DFT results

Sr4CoAu in P4/mmm was studied in PBEsol, where its net magnetization equals 0.01 Bohr magnetons per atom.

MgHfN2 in No. 166 (-1.5% uniaxial strain along [0001]) was studied in LDA, where its strain energy equals 2.784 meV atom⁻¹ and its σ (uniaxial, tension positive) equals -5.490 GPa.

ZnPd3 in I4/mmm was studied in OFR2, where its theoretical band gap Eg equals 0.00 eV.

Within r2SCAN, TaTiMo2 in No. 65 is found to have an average DOS within approximately ±0.2 eV of the Fermi level of 1.073 states/eV per atom, an average Fermi velocity of 4.097 10⁵ m/s, a direction-averaged Drude plasma frequency of 6.643 eV and a direction-averaged ρλ of 6.070 10⁻¹⁶ Ω m².